[PET-OMAD-S (machine-learned potential)] cubic Mo6PbSn [Pm-3], -0.75% (001) biaxial strain: energy relative to the unstrained cell = 2.808 meV/atom, mean in-plane stress, positive in tension = -3.668 GPa
[HSE06] orthorhombic Co2NbRu2Zr [Imm2]: calculated band gap = 0.00 eV
[PET-OMat-S (machine-learned potential)] Mg2HgZnS4 [Cm]: volume = 23.2 Å³ per atom
[LDA] rhombohedral ordered Hf0.75Ti0.25S2 [R-3m] (remark: doubtful: it includes the strain energy of another functional's geometry): energy of formation = -1.61 eV per atom
[r²SCAN] monoclinic Cd4Pb2Se3Te3 [Cm]: volume = 33.4 Å³ per atom
[r²SCAN] hexagonal AgInZr [P-62m]: density = 8.518 g/cm³, mean distance to the nearest neighbour = 2.887 Å, lattice constant a = 7.973 Å, lattice constant c = 3.334 Å, mean distance from the In site to its 12 nearest neighbours = 3.096 Å
[SevenNet-l3i5 (machine-learned potential)] rhombohedral Al2Cu4Ni [R-3m], uniaxial strain ε = +2.4% along [11-20]: volume = 12.7 Å³ per atom
[TPSSh] monoclinic PtS4Zr [P2/m], uniaxial strain ε = -1% along [001]: calculated band gap = 1.26 eV
[PBEsol] rhombohedral F6MgTi [R-3]: volume = 14.3 Å³ per atom
[SCAN] B2 TiPd [Pm-3m], at 5 GPa: density of states within about 0.2 eV of the Fermi level = 1.329 states/eV per atom, mean Fermi velocity = 3.914 10⁵ m/s
[PBEsol] NbMo2CrN4 [P3m1], P3m1 order with 14% unlike pairs: volume = 9.5 Å³ per atom
[HSE06] tetragonal CLaRu2Zn2 [P4/mmm]: density of states within about 0.2 eV of the Fermi level = 0.363 states/eV per atom, shear modulus (Hill average) = 94.79 GPa, Young's modulus (Hill average) = 236.3 GPa, elastic constant C11 = 350.5 GPa, elastic constant C12 = 104.8 GPa, elastic constant C13 = 74.47 GPa